First-principles data

1. beta-Si3N4, Si on the N site paired with a missing N atom, at N sites with 3 Si neighbors (average 1.74 Å) and 3 Si neighbors (average 1.74 Å), spin moment 0 μB in the -2 charge state and 1 μB in the -3 charge state: DFT (r2SCAN) (remark: such values missed their lab check) free-to-bound emission linewidth at 0 K (hole capture in charge state -3) 0.54 eV
2. monoclinic HfO2 (P21/c), Au on Hf's site, net spin 0 μB at charge -1 and 1 μB at charge -2: DD-r²SCAN (remark: the host also self-traps holes; such values missed their lab check) free-to-bound emission linewidth at 0 K (hole capture in charge state -2) 0.57 eV
3. 4H-SiC, Ti at an interstitial site, spin-polarized, total moment 0 μB at charge state +4 and 1 μB at charge state +3: hybrid DFT (HSE06) (remark: an unsure charge correction; such values missed their lab check) emission FWHM at 0 K for electron capture in charge state +4 0.38 eV
4. alpha-GaN, Cu-for-Ga substitution, spin-polarized, total moment 1 μB at charge state -1 and 0 μB at charge state -2: hybrid DFT (HSE06) (remark: such values missed their lab check) free-to-bound emission linewidth at 0 K (hole capture in charge state -2) 0.42 eV
5. Si-I, C substitutional paired with Cu at an interstitial site, spin-polarized, total moment 0 μB at charge state +1 and 1 μB at charge state 0: DD-r²SCAN (remark: one charge is never the lowest (negative U); the pair isn't bound at some charges; such values missed their lab check) emission FWHM at 0 K for electron capture in charge state +1 0.07 eV, free-to-bound emission linewidth at 0 K (hole capture in charge state 0) 0.08 eV